At the r2SCAN level, LaCaN4 (C2) shows a unit cell dimension a of 6.503 Å, a b-axis length of 4.056 Å and a unit-cell edge length c of 6.517 Å.
At the r2SCAN level, Ge substituting for B in NaBC (P-6m2) (1 in 12) shows a unit cell dimension a of 2.855 Å, a unit-cell edge length c of 4.209 Å, an average of the 3 shortest interatomic distances from the doping site of 1.876 Å and a relative change in volume per atom of 4.599 %.
At the r2SCAN level, a scandium atom occupying a hafnium lattice site (15-fold site) in Pd4TiHf2As4 (P1) (1 of 6 replaced) shows a unit cell dimension a of 3.864 Å, a b-axis length of 6.488 Å, a unit-cell edge length c of 7.663 Å, an average of the 15 shortest interatomic distances from the doping site of 3.061 Å and a relative change in volume per atom of 0.018 %.
According to r2SCAN, a zirconium atom occupying a tungsten lattice site in RuW3 (Pm-3n) (1 of 24 replaced) has a unit cell dimension a of 4.995 Å, an average of the 14 shortest interatomic distances from the doping site of 2.932 Å and a relative change in volume per atom of 0.911 %.
According to rVV10, a phosphorus atom occupying a selenium lattice site (site 2 of 2) in MoNb2Se2Te4 (P3m1) (25% P doping) has a unit cell dimension a of 3.619 Å, a unit-cell edge length c of 20.42 Å, an average of the 3 shortest interatomic distances from the doping site of 2.461 Å and a relative change in volume per atom of -2.717 %.
At the r2SCAN level, P substituting for Ge (next to 4 Si) in GeSi3 (Pm) (1 in 8) shows a unit cell dimension a of 6.715 Å, a b-axis length of 3.860 Å, a unit-cell edge length c of 12.69 Å, an average of the 4 shortest interatomic distances from the doping site of 2.360 Å and a relative change in volume per atom of -0.848 %.
At the r2SCAN level, In6NPAs4 (Pm) shows a unit cell dimension a of 5.818 Å, a b-axis length of 4.158 Å and a unit-cell edge length c of 12.63 Å.
According to r2SCAN, SnHfO4 (Pmmm) has a unit cell dimension a of 3.206 Å, a b-axis length of 6.795 Å and a unit-cell edge length c of 6.802 Å.
At the r2SCAN level, ordered In0.5Al0.5Sb (Cm) shows a unit cell dimension a of 6.413 Å, a b-axis length of 5.640 Å and a unit-cell edge length c of 6.416 Å.
According to r2SCAN, Cd substituting for Cu in ScCuSe2 (P3m1) (1 in 9) has a unit cell dimension a of 3.923 Å, a unit-cell edge length c of 6.409 Å, an average of the 4 shortest interatomic distances from the doping site of 2.591 Å and a relative change in volume per atom of 2.142 %.
At the PBEsol level, a bismuth atom occupying a cadmium lattice site in CdGdCsSe3 (Cmcm) (1 of 6 replaced) shows a unit cell dimension a of 4.334 Å, a b-axis length of 15.90 Å, a unit-cell edge length c of 11.04 Å, an average of the 4 shortest interatomic distances from the doping site of 2.797 Å and a relative change in volume per atom of 2.299 %.
According to r2SCAN, Cd3BeS4 (I-42m) has a unit cell dimension a of 5.633 Å and a unit-cell edge length c of 11.12 Å.
At the r2SCAN level, AgPd3Ca2Sb4 (P-4m2) shows a unit cell dimension a of 4.521 Å and a unit-cell edge length c of 11.30 Å.
At the r2SCAN level, an aluminum atom occupying a nickel lattice site (next to 9 Ni and 3 Pd) in Ni4PdPt2 (R3m) (6.25% Al doping) shows a unit cell dimension a of 2.669 Å, a unit-cell edge length c of 44.31 Å, an average of the 12 shortest interatomic distances from the doping site of 2.616 Å and a relative change in volume per atom of 0.183 %.
According to r2SCAN, a mercury atom occupying a gold lattice site (next to 7 Au and 3 In) in In3Au7 (P-3c1) (1 of 42 replaced) has a unit cell dimension a of 12.38 Å, a unit-cell edge length c of 8.709 Å, an average of the 10 shortest interatomic distances from the doping site of 2.985 Å and a relative change in volume per atom of 0.522 %.
At the PBEsol level, a tungsten atom occupying a plutonium lattice site in PuGe3 (P4/mmm) (1 of 8 replaced) shows a unit cell dimension a of 4.204 Å, a unit-cell edge length c of 4.100 Å and a relative change in volume per atom of -0.351 %.